Compound; Case; Functional; Remark; Result
amorphous SiO2 with 4.1 OH/nm²; "reaction Mo(CO)6 → Mo(CO)5* + CO at a full inhibitor layer of trimethoxy(propyl)silane (bound by Si(nPr)(OMe)3 + H* → SiC5H13O2* + CH4O; 2.8 per nm²), less one molecule per cell,, 1.45 nm² cell, gas at 10 Pa"; transition-state theory on optB88-vdW//r²SCAN+rVV10; "not checked against measurements; one patch of a glass that a learned potential made; the slab has a lower form; with estimated vibrations"; "Arrhenius activation energy of the reaction from the adsorbed state at 250 °C 1.15 eV; log10 of the rate constant from the adsorbed state in s⁻¹ at 250 °C 0.6; log10 of the rate constant of the reverse reaction in s⁻¹ at 250 °C 8.3; decadic logarithm of the reaction probability per incident molecule at 250 °C -7.9"
amorphous Si3N4 with F and NH surface densities of 4.3 and 4.3 nm⁻², respectively; "reaction BuSH → SBu* + H* (by S-H scission, opening one of the surface's Si-N bonds; BuSH = butanethiol), 1.16 nm² cell, gas at 10 Pa"; transition-state theory on rev-vdW-DF2//r²SCAN+rVV10; "this method missed its lab check on sticking probabilities; its edge-sharing tetrahedra may be unusually reactive; one patch of a glass that a learned potential made; the slab has a lower form"; "Arrhenius activation energy of the reaction from the adsorbed state at 250 °C 0.85 eV; log10 of the rate constant from the adsorbed state in s⁻¹ at 250 °C 3.6; log10 of the rate constant of the reverse reaction in s⁻¹ at 250 °C 5.6; log10(r_fwd / s⁻¹) per site at 250 °C, reverse reaction neglected -3.6"